r²SCAN+rVV10 gives the HfO₂(100) (polar orthorhombic hafnia type)/Pd(111) interface (remark: this method failed a lab check: a work of adhesion's change between two substrates) a separation work of 1.42 J m-2, a min(W_sep, 2γ_metal) of 1.42 J m-2 and a contact angle θ of 104 degrees.
r²SCAN+rVV10 gives an orthorhombic GeS(001)/monoclinic Mg₃P₂O₈(011) junction an ideal work of separation (W_sep) of 0.19 J m-2, a shortest interatomic distance across the interface of 2.75 Å and an interfacial dipole of -0.16 eV.
r²SCAN+rVV10 gives the CrB-structured NbB(111)/Cu(111) interface a separation work of 3.65 J m-2, a min(W_sep, 2γ_metal) of 3.65 J m-2, a contact angle θ of 14 degrees and an equilibrium interface separation d_eq of 1.68 Å.
r²SCAN+rVV10 gives a B1 NdTe(100)/hexagonal AuSn(101̄1) junction an ideal work of separation (W_sep) of 1.50 J m-2, a shortest interatomic distance across the interface of 3.16 Å and a Φ(NdTe) − Φ(AuSn) of -1.04 eV.
r²SCAN+rVV10 gives the Al₂O₃(011̄2) (corundum type)/Pt(111) interface (remark: this method failed a lab check: a work of adhesion's change between two substrates) a separation work of 1.58 J m-2, a min(W_sep, 2γ_metal) of 1.58 J m-2 and a contact angle θ of 104 degrees. Measurements on Pt on Al2O3 find a work of adhesion of 1.817 J/m² (solid metal, grain boundary groove).
r²SCAN+rVV10 predicts that Pnma MoGe2(100) on P63/mmc WSe2(0001) (remark: this method failed a lab check: work of separation) has an ideal work of separation (W_sep) of 0.39 J m-2.
r²SCAN+rVV10 gives the S-ended 211 MAX-structured Ti₂SC(0001)/Ag(001) interface a separation work of 1.66 J m-2, a min(W_sep, 2γ_metal) of 1.66 J m-2, a contact angle θ of 74 degrees and an equilibrium interface separation d_eq of 2.40 Å.
r²SCAN+rVV10 predicts that P-3m1 PdTe2(0001) on I41/amd Mo2N(001) has an ideal work of separation (W_sep) of 1.95 J m-2, a shortest interatomic distance across the interface of 2.77 Å and a Φ(PdTe₂) − Φ(Mo₂N) of 1.11 eV.
r²SCAN+rVV10 gives the pseudobrookite-structured Ta₃N₅(011)/Pd(001) interface (remark: this method failed its lab check) a separation work of 2.12 J m-2, a min(W_sep, 2γ_metal) of 2.12 J m-2 and a contact angle θ of 89 degrees.
r²SCAN+rVV10 gives the rhombohedral MoB2-structured MoB₂(011̄2)/Cu₃Au(111) interface a separation work of 3.51 J m-2, a min(W_sep, 2γ_metal) of 3.26 J m-2, a contact angle θ of 0 degrees and an equilibrium interface separation d_eq of 1.70 Å.
r²SCAN+rVV10 gives a B3 BeTe(110)/hexagonal InN(112̄0) junction an ideal work of separation (W_sep) of 1.28 J m-2, a shortest interatomic distance across the interface of 1.55 Å and an interfacial dipole of -0.02 eV.
r²SCAN+rVV10 gives a cubic YH₂(111)/tetragonal FeF₂(110) junction (remark: this method failed a lab check: work of separation) an ideal work of separation (W_sep) of 1.68 J m-2.
r²SCAN+rVV10 gives Pnma LaInO3(100) on P-4m2 HgCdTe2(100) [zincblende (110)] an ideal work of separation (W_sep) of 0.50 J m-2, a shortest interatomic distance across the interface of 2.18 Å and an interfacial dipole of -0.29 eV.
r²SCAN+rVV10 predicts that a tetragonal AlInP₂(112) [zincblende (110)]/orthorhombic Bi₂MoO₆(100) junction has an ideal work of separation (W_sep) of 1.22 J m-2, a shortest interatomic distance across the interface of 1.80 Å and an interfacial dipole of 0.10 eV.
r²SCAN+rVV10 predicts that Ia-3 Dy2O3(110) on Fm-3m Mg2Si(110) has an ideal work of separation (W_sep) of 1.22 J m-2, a shortest interatomic distance across the interface of 1.97 Å and an interfacial dipole of -2.15 eV.
r²SCAN+rVV10 gives the tugarinovite-structured MoO₂(010)/Re(0001) interface a separation work of 2.37 J m-2, a min(W_sep, 2γ_metal) of 2.37 J m-2, a contact angle θ of 105 degrees and an equilibrium interface separation d_eq of 1.41 Å.
r²SCAN+rVV10 gives a calcium ferrite-type SrIn₂O₄(001)/orthorhombic CaSc₂O₄(001) junction an ideal work of separation (W_sep) of 2.92 J m-2, a shortest interatomic distance across the interface of 2.11 Å and an interfacial dipole of 0.10 eV.
r²SCAN+rVV10 gives a bct In(101)/cubic ZrIr₃(111) junction an ideal work of separation (W_sep) of 2.91 J m-2, a shortest interatomic distance across the interface of 2.76 Å and a Φ(In) − Φ(ZrIr₃) of -0.82 eV.
r²SCAN+rVV10 gives the Al₂O₃(0001) (corundum type)/Rh(001) interface (remark: this method failed a lab check: a work of adhesion's change between two substrates) a separation work of 1.41 J m-2, a min(W_sep, 2γ_metal) of 1.41 J m-2 and a contact angle θ of 123 degrees.
r²SCAN+rVV10 predicts that the rock salt-structured BaO(110)/Cr(110) interface (remark: this method failed a lab check: a work of adhesion's change between two substrates) has a separation work of 1.67 J m-2, a min(W_sep, 2γ_metal) of 1.67 J m-2 and a contact angle θ of 118 degrees.
r²SCAN+rVV10 predicts that Pmn21 Ag3AsS4(110) on Pmn21 AgCd2GaS4(110) has an ideal work of separation (W_sep) of 0.71 J m-2, a shortest interatomic distance across the interface of 2.50 Å and an interfacial dipole of -0.20 eV.
r²SCAN+rVV10 predicts that bilayer V2Te3 (remark: this method failed a lab check: work of separation) has a work of adhesion (W_ad) of 0.312 J m-2.
r²SCAN+rVV10 predicts that a rhombohedral YOF(0001)/cubic Mg₂Si(111) junction has an ideal work of separation (W_sep) of 0.50 J m-2, a shortest interatomic distance across the interface of 2.07 Å and an interfacial dipole of -1.27 eV.
r²SCAN+rVV10 predicts that a zinc-blende BN(110)/hexagonal MoSe₂(0001) junction has an ideal work of separation (W_sep) of 0.33 J m-2, a shortest interatomic distance across the interface of 3.25 Å and an interfacial dipole of -0.01 eV.
r²SCAN+rVV10 gives a tetragonal YSi₂(001)/fcc Cu(100) junction an ideal work of separation (W_sep) of 2.70 J m-2, a shortest interatomic distance across the interface of 2.22 Å and a Φ(YSi₂) − Φ(Cu) of -0.05 eV.
r²SCAN+rVV10 gives a cubic antiperovskite Sr₃BiN(100)/tetragonal AgTcO₄(001) junction an ideal work of separation (W_sep) of 1.44 J m-2, a shortest interatomic distance across the interface of 1.38 Å and an interfacial dipole of -3.30 eV.
r²SCAN+rVV10 gives the anti-anatase-structured Mo₂N(101)/Pt(001) interface (remark: this method failed its lab check) a separation work of 3.94 J m-2, a min(W_sep, 2γ_metal) of 3.94 J m-2 and a contact angle θ of 55 degrees.
r²SCAN+rVV10 gives an orthorhombic SiS₂(010)/tetragonal InGaAs₂(112) [zincblende (110)] junction an ideal work of separation (W_sep) of 0.18 J m-2, a shortest interatomic distance across the interface of 3.40 Å and an interfacial dipole of -0.17 eV.
r²SCAN+rVV10 gives a tetragonal SnO₂(110)/stannite-type Cu₂CdSnTe₄(101) junction an ideal work of separation (W_sep) of 1.09 J m-2, a shortest interatomic distance across the interface of 2.00 Å and an interfacial dipole of 1.06 eV.
r²SCAN+rVV10 gives a trigonal Te(101̄0)/orthorhombic ThSe₂(101) junction an ideal work of separation (W_sep) of 0.33 J m-2, a shortest interatomic distance across the interface of 3.17 Å and an interfacial dipole of -0.55 eV.
r²SCAN+rVV10 gives a hexagonal Y₅Ge₃(101̄0)/orthorhombic IrSi(101) junction an ideal work of separation (W_sep) of 3.53 J m-2, a shortest interatomic distance across the interface of 2.83 Å and a Φ(Y₅Ge₃) − Φ(IrSi) of -2.16 eV.
r²SCAN+rVV10 gives a hexagonal Nb₃Te₄(101̄0)/rhombohedral Bi₂Te₃(0001) junction (remark: this method failed a lab check: work of separation) an ideal work of separation (W_sep) of 0.66 J m-2.